* InS (indium monosulfide) [Pnnm]: the RPA on a reaction (on r²SCAN's orbitals, with some energies from r²SCAN) (remark: with the correction of another form of a product) energy given off on taking up O2 by the RPA 5.87 eV per molecule
* defect chalcopyrite cadmium gallium selenide, reaction: uptake_O2: the RPA on a reaction (on r²SCAN's orbitals) energy given off on taking up O2 by the RPA 4.58 eV per molecule
* marcasite-type OsP2 [Pnnm], reaction: uptake_O2: the RPA on a reaction (on r²SCAN's orbitals) energy given off on taking up O2 by the RPA 5.18 eV per molecule
* chalcopyrite copper indium diselenide [I-42d], reaction: uptake_O2: the RPA on a reaction (on r²SCAN's orbitals, with some energies from r²SCAN+rVV10) (remark: with the correction of another form of a product) energy given off on taking up O2 by the RPA 3.85 eV per molecule
* rock salt scandium arsenide, reaction: uptake_O2: the RPA on a reaction (on r²SCAN's orbitals, with some energies from r²SCAN) (remark: with the correction of another form of a product) energy given off on taking up O2 by the RPA 8.98 eV per molecule